First-principles data

Compound & Space group & System & Method & Remark & Result \\
\hline
monoclinic ZrO$_{2}$, space group P21/c, with Si substituted on 12.5% of the cation sublattice & - & stress-free, one quasi-random Zr28Si4O64 cell & HSE06 & not checked against measurements; the monoclinic phase is strongly distorted; a more distorted form of the stress-free monoclinic phase is lower & shortest edge of the pseudocubic cell 5.064 Å; middle edge of the pseudocubic cell 5.118 Å; longest edge of the pseudocubic cell 5.350 Å \\
a 5-atom Co cluster on bare NiAl(110) & - & unreacted with the surface & RPBE & the same calculation in r2SCAN+rVV10 missed its lab check & energy of the heaped or upright form less the flat-lying form 0.10 eV \\
bare Rh(111) & - & Ru atom (in O3Ru; bonded to 3 O, and to Rh of the surface) of reacted RuO4 (split into O3Ru (on Rh) and O (on Rh)), coverage 1.01 per nm² & PBEsol ΔSCF on r²SCAN+rVV10 geometries & its lab check passed, but had no case like this; its calibration, in a metal, may not carry over; other products may be lower; less sure for a transition metal in a compound & core-level Ru 3d5/2 binding energy (from the Fermi level, calibrated to one measured line) 281.74 eV \\
gaseous WBr5 & - & name: tungsten pentabromide & PBE0-D3(BJ)//ωB97X-D3(BJ) & not checked against measurements & vertical ionization energy 8.28 eV; adiabatic ionization energy 8.21 eV; vertical electron affinity 3.17 eV; adiabatic electron affinity 3.40 eV; anion vertical detachment energy 3.50 eV \\
Ta_3 on one layer of hexagonal BN (h-BN) & - & lowest form found, unreacted with the surface & rev-vdW-DF2 & the same calculation in r2SCAN+rVV10 missed its lab check & binding energy per atom against isolated adatoms (positive if bound) 3.87 eV; energy to detach one atom as an isolated adatom 6.80 eV; energy per atom relative to the bulk metal 3.69 eV; binding energy per atom against free atoms (positive if bound) 4.56 eV \\
erbium-doped ZrO$_{2}$, monoclinic P21/c polymorph, 6.25% cation-site substitution, 1.56% of O sites vacant as compensation & - & stress-free, one quasi-random Zr30Er2O63 cell & r²SCAN+rVV10 & not checked against measurements & shortest edge of the pseudocubic cell 5.166 Å; middle edge of the pseudocubic cell 5.226 Å; longest edge of the pseudocubic cell 5.325 Å \\
cubic W & Im-3m & substitutional Fe (W site) at the 1/2⟨111⟩ dislocation of screw character, Burgers vector 1/2⟨111⟩, line along ⟨111⟩, one defect per 8.2 Å of line & PBEsol & the same calculation in r2SCAN missed its lab check & binding energy to the dislocation (positive if they attract) 0.58 eV \\
pristine Mo(110) & - & reaction C5H13O2Si* + H2O → C5H14O2Si + OH* at a full inhibitor layer of trimethoxy(propyl)silane (bound by Si(nPr)(OMe)3 → SiC5H13O2* + CH2O* + ½ H2; 2.0 per nm²), 1.54 nm² cell & optB88-vdW//r²SCAN+rVV10 & r2SCAN+rVV10 missed its lab check on layers' densities and losses; the saddle may be that of another motion & activation barrier (from the adsorbed state) 0.62 eV; transition-state energy (relative to the separated reactants) 0.14 eV; largest barrier from a minimum on the path itself 1.65 eV \\
P in place of one Mo atom 1.7 Å below the Si-terminated hexagonal MoSi2(10-11) surface & - & P relaxes off the site & RPBE on rescaled rev-vdW-DF2 geometries & the same calculation in rev-vdW-DF2 missed its lab check on pure metals; metastable, as the impurity lies lower away from the site & substitution energy (P taken from gaseous PH3 minus 3/2 H2, Mo returned to solid Mo) 1.99 eV; segregation energy (from the like site 4.6 Å deep, negative if this site is favored) -2.36 eV \\
cubic CoSi$_{2}$ & Fm-3m & fluorite-type structure, in uniaxial strain normal to (111), lateral lattice held & PBEsol & past the first instability in r2SCAN & true tensile stress (at 27% tensile strain) 33.1 GPa; true tensile stress (at 30% tensile strain) 27.4 GPa \\
cristobalite-like GeSe$_{2}$ & I-42d & Zn incorporated on the Ge sublattice & r²SCAN+rVV10 with HSE06 band edges & a further charge may be stable & highest stable charge 0.00 e; lowest stable charge -2 e \\
amorphous InGaZnO$_{4}$ with 6.9 OH groups/nm² & - & Ti atom (bonded to 4 Cl, and to O of the surface) of intact adsorbed TiCl4, coverage 0.86 per nm² & r²SCAN ΔSCF on r²SCAN+rVV10 geometries & not checked against measurements; one small patch, and a learned potential made the glass; the surface is metastable, as it has a lower form; a bond of the surface opens; less sure, as electrons probably drifted into a level that the hole pulls down; less sure for a transition metal in a compound & core-level Ti 2p3/2 binding-energy shift (relative to Ti bonded to 4 Cl in gaseous TiCl4) -2.52 eV; final-state (screening) part of the Ti 2p3/2 shift (relative to Ti bonded to 4 Cl in gaseous TiCl4) -1.30 eV \\
3C-SiC & F-43m & N interstitial defect, neutral, 1 unpaired electron & r2SCAN & - & distance from N to C (the nearest C) 1.39 Å; stretching force constant between N and C (the nearest C) 34.6 eV/Å²; distance from N to Si (the 2 nearest Si) 1.70 Å; stretching force constant between N and Si (the 2 nearest Si) 20.5 eV/Å² \\
cubic Al$_{3}$Sc & Pm-3m & freestanding 0.72-nm-thick (110)-oriented thin film, 5 atomic layers, both faces Al-terminated, with 4.2 O atoms/nm² adsorbed in an ordered layer on the top face, 300 K, current along [001] & RPBE on rescaled r²SCAN geometries & not checked against measurements & ballistic conductance per width (Fermi level shifted by -0.2 eV) 4.04 G₀/nm; ballistic conductance per width (Fermi level shifted by -0.1 eV) 3.21 G₀/nm; ballistic conductance per width (Fermi level shifted by +0.1 eV) 3.86 G₀/nm; ballistic conductance per width (Fermi level shifted by +0.2 eV) 4.38 G₀/nm \\
diamond cubic Si & - & complex formed by a substitutional C dopant and a Cr interstitial defect, charge 0, spin 2, about Cs symmetry, nucleus: Si with 4 Si at 2.31 to 2.39 Å and 1 Cr at 2.57 Å, 2.57 Å from the atom with the most spin & PBEsol on HSE06 geometries & the isotropic part lacks core polarization & isotropic ²⁹Si hyperfine coupling a 5.97 MHz; axial ²⁹Si hyperfine coupling b (A∥ = a + 2b) 0.42 MHz \\
bare TiN(100) & - & reaction MoCp2H2 → MoH2(C5H5)* + C5H5* (MoCp2H2 = bis(cyclopentadienyl)dihydridomolybdenum), 1.16 nm² cell & RPBE//r²SCAN+rVV10 & r2SCAN+rVV10 missed its lab check on barriers; a higher saddle may lie on the way; crowded by its periodic images; the adsorbed molecule has a nearly broken bond & activation barrier (from the adsorbed state) 0.03 eV \\
amorphous WO$_{3}$ with 4.1 × 10¹⁴ OH/cm² (model of W native oxide) & - & reaction O-H* + Hf(NEtMe)4 → O-Hf(NEtMe)3* + HNEtMe (Hf(NEtMe)4 = tetrakis(ethylmethylamido)hafnium), 1.46 nm² cell & r²SCAN+rVV10 & not checked against measurements; one patch of a glass that a learned potential made & reaction energy (from the separated reactants to the adsorbed products) -2.57 eV; reaction energy (from the separated reactants to the separated products) -1.58 eV; reaction energy (from the separated reactants to the separated products, with the surface annealed) -2.12 eV; desorption energy of the gaseous product 0.99 eV \\
amorphous MoO3 with 4.1 OH per nm² (a model of molybdenum's native oxide) & - & (cyclopentadienyl)trimethoxohafnium adsorbed, 1.46 nm² cell & optB88-vdW//r²SCAN+rVV10 & not checked against measurements; includes a rearrangement of the surface; one patch of a glass that a learned potential made & molecular adsorption energy (negative if bound) -2.14 eV \\
the gas-phase reaction MoOCl4 + HF → MoOFCl3 + HCl & - & - & PBE0-D3(BJ) & not checked against measurements & reaction enthalpy at 298 K -5.7 kJ/mol; reaction entropy at 298 K and 1 bar 13 J/(mol K) \\
clean W(110) surface versus an a-SiO$_{2}$ surface with 4.1 OH groups per nm² & - & initial uptake of HfI4 after the inhibitor (dimethylamino)trimethylsilane (100 Pa; a full layer wherever it stays), precursor at 10 Pa & transition-state theory on optB88-vdW//r²SCAN+rVV10 (no better than guessing on published processes) & r2SCAN+rVV10 missed its lab check on sticking probabilities; first steps on ideal surfaces, not a film's selectivity; one patch of a glass that a learned potential made; the reference surface relaxed to a lower form; the slab has a lower form; this approach missed its lab check on selectivity; uptake on SiO2 may be too high; uptake on W(110) is rough & log10 of the uptake rate on W(110) over that on SiO2 (150 °C) 21.2; log10 of the uptake rate on W(110) over that on SiO2 (250 °C) 17.3 \\
Cl substituting for Si at the coincidence interface of tetragonal WSi$_{2}$(110) with N-terminated TiN(111) & - & one solute atom per 0.71 nm², matched at 4:9 surface cells, rotated by 0.2°, TiN strained by 1.2% and 0.4% & r2SCAN & this method missed its lab check; an idealized interface, with no sites tried inside the TiN & Rice-Wang change in the work of separation per solute atom (negative if embrittling) (solute on the TiN fracture surface) -1.12 eV; change in the work of separation per area (solute on the TiN fracture surface) -0.25 J/m² \\
the aqueous conversion of [HfCl2(H2O)5]²⁺ (distorted pentagonal bipyramidal, singlet) to [HfCl2(H2O)6]²⁺ (dodecahedral, singlet) & - & balanced by liquid water & r²SCAN-D4/SMD//B3LYP-D4 with no outer waters & not checked against measurements & standard Gibbs energy change at 25 °C -1.4 kJ/mol \\
reaction AlH(Me-amd)* → Al(Me-amd)* + H* on Al/Ir-terminated IrAl(110) & - & Me-amd: N,N'-dimethylacetamidinate & harmonic transition-state theory on r²SCAN+rVV10//rev-vdW-DF2 & the same calculation in rev-vdW-DF2 missed its lab check on barriers; a bond is so stretched that an adsorbate may be little more than its pieces & log10 of the forward rate constant in s⁻¹ (200 °C) 11.5; log10 of the forward rate constant in s⁻¹ (300 °C) 11.8; log10 of the forward rate constant in s⁻¹ (400 °C) 12.1 \\
hcp-Ru(11-20) slab with one Al atom adsorbed per supercell & - & 80 Å² surface cell & LAK + Boltzmann transport & the same calculation in r2SCAN missed its lab check & diffuseness 1 - p of electron scattering (share of drift momentum lost, 0 if specular) 0.722; added resistivity times thickness per surface of a thick film (averaged over current directions) 5.54 μΩ cm nm; added resistivity times thickness per surface of a thick film (current along [0001]) 2.78 μΩ cm nm; added resistivity times thickness per surface of a thick film (current along [1-100]) 8.29 μΩ cm nm; diffuse-scattering cross-section per defect 6.1 Å²; rise in resistivity times thickness over the clean surface's, scaled to one defect per nm² 0.47 μΩ cm nm \\
cadmoselite (CdSe) & - & N incorporated on the Se sublattice & DD-RSH-CAM & a lower state may be missing; a further charge may be stable; this method missed its lab check & lowest stable charge -1 e \\
aqueous half-reaction [Cu(CH3S)(H2O)4]⁺ + e⁻ ⇌ [Cu(CH3S)(H2O)2] + 2 H2O & - & ligand, in any protonation state: methanethiolate & ωB97M-V/SMD//B3LYP-D4 with no outer waters and a literature proton hydration energy & this method missed its lab check; the method's mean absolute error on like measurements is 0.49 V & standard reduction potential vs SHE 0.73 V \\
gaseous PbI4 & - & - & PBE0-D3(BJ) & - & Pb-I distance (centre to ligand) 2.745 Å; intrinsic atomic orbital charge on the central Pb 0.56 e; Bader charge on the central Pb 1.03 e \\
bare RuAl (110) substrate & - & C atom (bonded to H and 2 O, and to Ru of the surface) of intact adsorbed HCOOH, coverage 1.00 per nm² & r²SCAN ΔSCF on r²SCAN+rVV10 geometries & not checked against measurements; at best metastable, as a reacted form is lower & core-level C 1s binding-energy shift (relative to C bonded to H and 2 O in gaseous HCOOH, after adding the adsorbate-free surface's work function) -4.39 eV; initial-state part of the C 1s shift (relative to C bonded to H and 2 O in gaseous HCOOH, after adding the adsorbate-free surface's work function) 0.11 eV; final-state (screening) part of the C 1s shift (relative to C bonded to H and 2 O in gaseous HCOOH, after adding the adsorbate-free surface's work function) -4.50 eV \\
(2,4-dimethylpentadienyl)(ethylcyclopentadienyl)ruthenium adsorbed on amorphous HfO2 with 6.7 OH per nm² & - & coverage 0.84 per nm², intact & ωB97M-V//r²SCAN+rVV10 & not checked against measurements; one small patch, and a learned potential made the glass & adsorption energy (negative if bound) -1.55 eV \\
gaseous SiHBr3⁺ & - & doublet, cation of: tribromosilane & ωB97X-D3(BJ) & - & zero-point energy 0.339 eV; lowest harmonic wavenumber 97 cm-1; highest harmonic wavenumber 2369 cm-1 \\
HfCl4 adsorbed on Ge(110), with one H on each top Ge atom & - & coverage 0.74 per nm², intact & ωB97M-V//r²SCAN+rVV10 & not checked against measurements & adsorption energy (negative if bound) -0.46 eV \\
adsorbed SiH$_{4}$ on rutile GeO$_{2}$(110) after fluorination to 5.6 terminal plus 5.6 bridging F per nm² & - & coverage 0.93 per nm², intact & r²SCAN+rVV10 & - & net Bader charge on the adsorbate 0.03 e; vacuum level shift on adsorption -0.03 eV \\